Computed values

With DFT (r2SCAN), we obtain for AlB2-type MoB2 (+3% biaxial strain in the (11-20) plane, other dimensions held) an average nearest-neighbor distance ⟨d_NN⟩ of 1.989 angstrom, a minimum distance from Mo to its nearest neighbors of 2.451 angstrom and a first-shell Mo bond distance (max.) of 2.482 angstrom.

With r²SCAN+rVV10, we obtain for PbZnO2 (P4mm) (on the lattice of SnZnO2) an average nearest-neighbor distance ⟨d_NN⟩ of 2.108 angstrom and a mean distance d_avg of the 4 nearest atoms from the Pb site of 2.297 angstrom.

Calculations on Sr2NiSi3 (P-62m, no. 189) (on the lattice of Ba2NiSi3) with DFT (r2SCAN) yield an average nearest-neighbor distance ⟨d_NN⟩ of 2.729 angstrom and a mean radius of the first coordination shell around the strontium site of 3.685 angstrom.

With DFT (r2SCAN), we obtain for Ag2CuAlSe4 (I-4, no. 82) (+3.6% uniaxial strain along [001], other dimensions held) an average nearest-neighbor distance ⟨d_NN⟩ of 2.468 angstrom, a minimum distance from Ag to its nearest neighbors of 2.627 angstrom and a first-shell Ag bond distance (max.) of 2.635 angstrom.

Calculations on Nb3Al (P4/mmm, no. 123) (+3% shear strain between [110] and [001]) with DFT (r2SCAN) yield an average nearest-neighbor distance ⟨d_NN⟩ of 2.797 angstrom, a minimum distance from Nb to its nearest neighbors of 2.796 angstrom and a first-shell Nb bond distance (max.) of 3.394 angstrom.

With DFT (PBEsol), we obtain for LaAlO3 (Imma, no. 74) (on the lattice of LaVO3) an average nearest-neighbor distance ⟨d_NN⟩ of 2.049 angstrom and a mean distance d_avg of the 6 nearest atoms from the Al site of 1.945 angstrom.

With DFT (r2SCAN), we obtain for Ti2V2C3 (R3m, no. 160) (+2% biaxial strain in the (0001) plane, other dimensions held) an average nearest-neighbor distance ⟨d_NN⟩ of 2.070 angstrom, a minimum distance from Ti to its nearest neighbors of 2.081 angstrom and a first-shell Ti bond distance (max.) of 2.283 angstrom.

With DFT (r2SCAN), we obtain for MgIn2HfO6 (R-3, no. 148) (on the lattice of MgLa2HfO6) an average nearest-neighbor distance ⟨d_NN⟩ of 2.116 angstrom and a mean distance d_avg of the 3 nearest atoms from the In site of 2.136 angstrom.

Calculations on Ba2Pd2Al (Fdd2, no. 43) (on the lattice of Sr2Pd2Al) with DFT (PBEsol) yield an average nearest-neighbor distance ⟨d_NN⟩ of 2.786 angstrom and a mean distance d_avg of the 15 nearest atoms from the Ba site of 3.490 angstrom.

With DFT (r2SCAN), we obtain for TiNbMo2O6 (R3, no. 146) (on the lattice of TiVMo2O6) an average nearest-neighbor distance ⟨d_NN⟩ of 1.991 angstrom and a mean distance d_avg of the 6 nearest atoms from the Nb site of 2.115 angstrom.

With DFT (r2SCAN), we obtain for AgGaTe2 (Amm2, no. 38) (-2.4% uniaxial strain along [010], other dimensions held) an average nearest-neighbor distance ⟨d_NN⟩ of 2.646 angstrom, a minimum distance from Ga to its nearest neighbors of 2.595 angstrom and a first-shell Ga bond distance (max.) of 2.862 angstrom.

With DFT (r2SCAN), we obtain for AuPb (P63/mmc, no. 194) (on the lattice of AuSn) an average nearest-neighbor distance ⟨d_NN⟩ of 2.838 angstrom and a mean distance d_avg of the 6 nearest atoms from the Pb site of 2.878 angstrom.